Computed values

Formula & Symmetry & Case & Theory & Remark & Nitrogen-14 hyperfine interaction tensor eigenvalue closest to zero [MHz] & ¹⁴N HFC principal value A$_{ii}$ (second largest in magnitude) [MHz] & Principal ¹⁴N hyperfine coupling constant of largest magnitude [MHz] & Core-polarization correction to the ¹⁴N Fermi-contact hyperfine coupling [MHz] \\
\hline
wurtzite aluminium nitride & No. 186 & V$_{\mathrm{N}}$-V$_{\mathrm{Al}}$ associate, charge +3, spin 3/2, about Cs symmetry, nucleus: N with 3 Al at 1.88 to 1.90 Å, with the most spin, mean of 3 alike & HSE06 hybrid DFT & a state with opposed spins is lower; the ground state is unsure & -3.94 & -4.04 & 33.8 & -12.5 \\
disilicon dinitride oxide & No. 36 & point defect V$_{\mathrm{N}}$, charge -2, spin 1/2, about C1 symmetry, nucleus: N with 3 Si at 1.70 to 1.80 Å, 3.88 Å from the atom with the most spin & HSE06 hybrid DFT & - & 25.7 & 25.9 & 30.4 & -0.91 \\
β-Si3N4 & P63/m & Pt on Si's site, charge -3, spin 1/2, about C1 symmetry, nucleus: N with 3 Si at 1.72 to 1.77 Å, 3.13 Å from the atom with the most spin & HSE06 hybrid DFT & - & 5.70 & 5.72 & 10.4 & -1.36 \\
wurtzite gallium mononitride & - & point defect Li$_{\mathrm{Ga}}$, charge +1, spin 3/2, about Cs symmetry, nucleus: N with 3 Ga at 1.91 to 1.92 Å and 1 Li at 1.95 Å, 3.35 Å from the atom with the most spin & HSE06 hybrid DFT & a lower, rearranged state exists; the ground state is unsure & 1.22 & 1.48 & 8.06 & -2.85 \\
c-boron nitride & - & point defect B$_{\mathrm{i}}$, charge 0, spin 1/2, about C2v symmetry, nucleus: N with 3 B at 1.28 to 1.43 Å, with the most spin & HSE06 hybrid DFT & - & -8.40 & -9.03 & 77.3 & -28.9 \\